DFT results

rev-vdW-DF2 predicts that Al(CH3)3F adsorbed on Al/Ru-terminated RuAl(110) (remark: this method missed its lab check; a bond is so stretched that an adsorbate may be little more than its pieces; some starts fell apart, so it may be short-lived) has a formation energy referenced to solid Al and gas-phase CH4, HF and H2 of -0.58 eV.
r2SCAN predicts that an O atom (neighbours Zn at 1.92 Å (which has 5 O), Zn at 1.94 Å (4 O), In at 2.15 Å (4 O); 3.05 Å from the defect) at an O vacancy holding one H (charge +1; as H on metal; the missing O was bonded to 3 In; nearest metals In at 1.7 Å, In at 2.0 Å, In at 3.3 Å, Zn at 3.5 Å and In at 3.6 Å) in amorphous oxide of In and Zn in the atomic ratio 2:1 (remark: not checked against measurements; a learned potential made the glass; includes a lasting rearrangement of the glass; without the cell's charged background, about 0.2 eV higher per unit of positive charge; with the core hole its sign may differ) has a ΔEB(O 1s, initial state) with respect to the pristine-film O average of -0.44 eV and an initial-state oxygen 1s core-electron binding energy minus that of the same atom without the defect of -0.56 eV.
ωB97M-V//r2SCAN+rVV10 predicts that the ligand transfer F* + Hacac → acac* + HF, which hands acac to a top In atom (originally bonded to 3 O and 3 F) on fluorinated bixbyite In2O3(111) with 3.4 F/nm² (1.78 nm² cell) (remark: r2SCAN+rVV10 missed its lab check on barriers; a barrierless path may exist; no saddle was found; the barrier may be largely the molecule's release from another site; the ligand ends on another atom; the reagent may bind far more strongly at the surface's O) has an Ea from the adsorbed state of 0.63 eV.
r2SCAN gives substitutional Ga on the Cu site in amorphous Cu50Zr50 (mean over sites) (remark: this method missed its lab check; a learned potential made the glass; some hops end in hardly any well; only 1 site gave a value; sites were chosen for an easy hop of the host's atom) an activation energy offset from copper self-diffusion by vacancy hopping (migration energy difference minus vacancy binding energy) of -0.28 eV.
HISS gives H interstitial in an amorphous Sn-Zn mixed oxide (Sn:Zn = 1:1 by moles of metal) (155-atom sample no. 1, Fermi level at the conduction band minimum, against ½H2) (remark: a learned potential made the glass; not checked against measurements; includes a lasting rearrangement of the glass) a minimum formation energy across sites in the -1 charge state (O–H configuration with two electrons trapped nearby) of -0.53 eV.
rev-vdW-DF2 gives an ordered monolayer of the alcohol C10H5F17O (R-OH → RO* + H*, R = 1H,1H,2H,2H-perfluorodecyl, H* on a surface anion) on pristine anatase TiO2(101) (3.45 molecules per nm², 2 per cell) (remark: protons moved, so the layer isn't quite the equation's product) a count of tail torsion angles in the gauche state of 0 per cell, a ⟨N_bonds⟩ (molecule–surface) of 1 per molecule and a bond length ⟨r(O_mol–Ti_surf)⟩ of 2.26 Å.
r2SCAN ΔSCF on r2SCAN+rVV10 geometries predicts that a Zr atom (bonded to 3 N and 5 C, and to Al of the surface) of intact adsorbed ZrCp(NMe2)3 on Al(111) (clean surface) (coverage 0.91 per nm²) (remark: not checked against measurements; partly dissociated, with a bond stretched by over 18%; less sure for a transition metal in a compound) has a core-level Zr 3d5/2 binding-energy shift (relative to Zr bonded to 3 N and 5 C in gaseous ZrCp(NMe2)3, after adding the adsorbate-free surface's work function) of -0.65 eV, an initial-state part of the Zr 3d5/2 shift (relative to Zr bonded to 3 N and 5 C in gaseous ZrCp(NMe2)3, after adding the adsorbate-free surface's work function) of 2.13 eV and a final-state (screening) part of the Zr 3d5/2 shift (relative to Zr bonded to 3 N and 5 C in gaseous ZrCp(NMe2)3, after adding the adsorbate-free surface's work function) of -2.78 eV.
r2SCAN predicts that a freestanding 1.47-nm-thick (0001)-oriented thin film of ditantalum nitride (P-3m1) (9 atomic layers, both faces Ta-terminated and cut 1.26 Å above the next N layer, 300 K, current along [1-100]) (remark: not checked against measurements) has a ballistic conductance per unit width of 8.59 G₀/nm, a Sharvin conductance per unit cross section GSh/A of 0.453 ×10¹⁵ S/m², a conductance per unit cross section relative to bulk in the ballistic limit of 0.642 and a bulk-normalized conductivity (CRTA, same τ as bulk) of 0.466.
HSE06 (partly with r2SCAN force constants) + T-matrix predicts that Zn_{Cd} in zinc-blende cadmium telluride (F-43m) (neutral) (remark: not checked against measurements; a lower structure may have been missed; this charge state may not be the stable one) has a first (lowest) phonon-scattering resonance frequency, from phase shifts, whether sharp or broad of 1.7 THz.
ωB97X-D3(BJ) gives the abstraction reaction Ta(CH3O)5 + CH3 → Ta(CH3O)4(HCHO) + CH4 in the gas phase a Hirshfeld partial charge on the Ta atom of the first product of 0.88 e, a length of the newly formed C–H bond in the second product of 1.10 Å, a BO_Mayer(C–H) of the new bond in product 2 of 1.00 and a Hirshfeld charge at the C center of the second product of -0.17 e.
HSE06 predicts that Sn on Ga's site next to a vacancy of Ga in beta-Ga2O3 (C2/m) (charge 0, spin 1, on the Ga site with 4 O at a mean 1.84 Å and the Ga site with 4 O at a mean 1.84 Å, about C2h symmetry, nucleus: Ga with 6 O at 1.92 to 2.08 Å, 1.98 Å from the atom with the most spin, mean of 4 alike) (remark: the isotropic part lacks core polarization) has a smallest-magnitude principal value of the ⁶⁹Ga hyperfine tensor of -41.4 MHz, a ⁶⁹Ga A-tensor eigenvalue of intermediate magnitude of -41.7 MHz and a principal value of A(⁶⁹Ga) with the greatest magnitude of -42.4 MHz.
PBEsol (partly with r2SCAN force constants) + T-matrix and Boltzmann transport gives Ni_{i} in 4H-silicon carbide (4H polytype, charge +1, 1 unpaired electron, no free-carrier scattering, 1e20 defects/cm³) (remark: the same calculation in r2SCAN missed its lab check on dopants that give free carriers; the defect's scattering is probably a little low; leaves out scattering by the defect's spin or reorientation; rough, as its electronic state depends on the k-points; sensitive to a small gap between the defect's levels) an average inverse phonon lifetime due to defects at 2 THz of 0.65 ns⁻¹, an average inverse phonon lifetime due to defects at 3 THz of 7.8 ns⁻¹, an average inverse phonon lifetime due to defects at 4 THz of 270 ns⁻¹, an average inverse phonon lifetime due to defects at 6 THz of 120 ns⁻¹, an average inverse phonon lifetime due to defects at 8 THz of 83 ns⁻¹ and an average inverse phonon lifetime due to defects at 12 THz of 69 ns⁻¹.